First-principles data

## AlFe₂Ta (space group No. 123), neutral tantalum-on-aluminum antisite defect (Ta_{Al}), 32-atom host supercell
LDA results
remark: doubtful
net magnetic moment of the simulation cell (spin only): 0.008 μ_B

## Ti₇As₂S₂ (space group No. 44)
r²SCAN+rVV10 results
average DOS within approximately ±0.4 eV of the Fermi level: 0.610 states/eV per atom

## BaMgPtGe2 (space group I-4m2), (100) surface, 4.4 Å film
r2SCAN results
average distance from each atom to its closest neighbor: 2.737 Å
slab thickness between the outermost nuclei: 3.579 Å
shortest nearest-neighbor distance: 2.522 Å

## Ir₃Ru(110) (space group No. 123), thickness t = 5.7 Å
PBEsol results
remark: doubtful
average DOS within approximately ±0.2 eV of the Fermi level: 1.252 states/eV per atom

## IrKS₂ (space group No. 160)
SevenNet-l3i5 (machine-learned potential) results
ΔH_f: -0.65 eV per atom

## AlSCl, neutral sulfur vacancy (V_{S}) in a sheet, 36-atom host supercell
r2SCAN results
remark: doubtful
E_vac − E_VBM: 7.93 eV

## Cu₅Sb, slab cut parallel to the (010) plane, t ≈ 8 Å, outermost Sb atoms replaced with Pb
HSE06 results
remark: doubtful
average DOS within approximately ±0.2 eV of the Fermi level: 0.240 states/eV per atom

## Ga₄Zn₂Ag₅ (space group No. 12)
LDA results
calculated band gap: 0.00 eV

## MgScS2 (space group R-3m), (11-20) surface, 9.0 Å film
mBEEF results
remark: doubtful: it includes the strain energy of another functional's geometry
specific surface energy: 0.94 J/m²

## Ti₃SiC(001) (space group No. 62), thickness t = 11.8 Å
HSE06 results
remark: doubtful: it includes the strain energy of another functional's geometry
specific surface energy: 2.56 J/m²

## Ti2Ni3Si4 (space group Cmce)
r2SCAN results
average volume per atom: 12.4 Å^3/atom

## ZrNb3N4 (space group P-6m2), (11-20) surface, 7.5 Å film
r2SCAN results
average distance from each atom to its closest neighbor: 2.112 Å
slab thickness between the outermost nuclei: 6.187 Å
shortest nearest-neighbor distance: 1.990 Å

## GaAlTa₄Hf₆C₄ (space group No. 8)
MACE-MPA-0 (machine-learned potential) results
average volume per atom: 16.2 Å^3/atom

## RhNi2Zn3 (space group P4/mmm), Co substituting for Ni, 1 in 8
HSE06 results
average DOS within approximately ±0.4 eV of the Fermi level: 0.241 states/eV per atom

## InPt₆W (space group No. 123)
HSE06 results
average DOS within approximately ±0.4 eV of the Fermi level: 0.481 states/eV per atom

## InSc₃N₂ (space group No. 194), substitutional carbon impurity at the nitrogen site (C_{N}), sublattice concentration 1/12
PBEsol results
substitutional energy: 2.77 eV

## Bi₂CaS₄, neutral sulfur vacancy (V_{S}) (6-fold site) in a sheet, 28-atom host supercell
PBEsol results
remark: doubtful
E_vac − E_CBM: 5.18 eV

## Hf₂InSc₃N₆ (space group No. 6), neutral hafnium vacancy (V_{Hf}) (site 2 of 2), 24-atom host supercell
r2SCAN results
average DOS within approximately ±0.4 eV of the Fermi level: 0.002 states/eV per atom

## CoTi₂(100) (space group No. 139), thickness t = 11.8 Å
HSE06 results
net magnetic moment μ: 0.32 Bohr magnetons per atom

## Mo₅Ta₄(110) (space group No. 139), thickness t = 20.3 Å
r²SCAN+SOC results
vacuum work function: 4.71 eV

## SnFe₂Ba₃O₉ (space group No. 123), neutral barium vacancy (V_{Ba}) (site 2 of 2), 30-atom host supercell
PBEsol+DMFT results
maximum dynamically screened moment of a d shell in the paramagnetic state: 3.502 μ_B
maximum instantaneous local moment of a d shell: 3.701 μ_B

## LiNbO3-type magnesium titanate (space group No. 161), substitutional sodium impurity at the magnesium site (Na_{Mg}), sublattice concentration 1/8
TASK results
net magnetic moment of the simulation cell (spin only): 1 μ_B
largest single-site spin moment (m_max): 0.127 μ_B

## ZrCaGeO₅ (space group No. 2), substitutional titanium impurity at the zirconium site (Ti_{Zr}) (site 2 of 2), sublattice concentration 1/4
r2SCAN results
⟨d_NN⟩ (dopant site, 6-fold coordination): 1.983 Å
ΔV/V (per-atom volumes): -2.462 %

## Bi₃Sb₃S₄Te₅ (space group No. 1), nanosheet, thickness 1 layer
sX-LDA results
calculated band gap: 1.08 eV

## Cu₂BaSi (space group No. 194)
SG4 results
average DOS within approximately ±0.2 eV of the Fermi level: 0.401 states/eV per atom

## AlPt₂Y₃Mg₃(101̄0) (space group No. 189), thickness t = 12.9 Å
HISS+SOC results
remark: doubtful: it includes the strain energy of another functional's geometry
specific surface energy: 1.26 J/m²

## Zn₂Ag₂MgSr(112̄0) (space group No. 164), thickness t = 9.0 Å
r2SCAN results
average distance from each atom to its closest neighbor: 2.779 Å
slab thickness between the outermost nuclei: 6.767 Å
shortest nearest-neighbor distance: 2.593 Å

## Ga₂Mo₃VC₂ (space group No. 156)
HSE06 results
average DOS within approximately ±0.4 eV of the Fermi level: 0.455 states/eV per atom

## InCo₂Y (space group No. 51), substitutional silver impurity at the indium site (Ag_{In}), sublattice concentration 1/8
HSE06 results
remark: doubtful
net magnetic moment of the simulation cell (spin only): 29.2 μ_B

## Al₂Cu₃Ag(112̄0) (space group No. 156), thickness t = 4.1 Å
PBEsol results
calculated band gap: 0.00 eV

## AlAuClBr₃ (space group No. 1)
LDA results
calculated band gap: 2.40 eV

## TlRbI₂ (space group No. 166)
r2SCAN results
electron effective mass: 0.44 m₀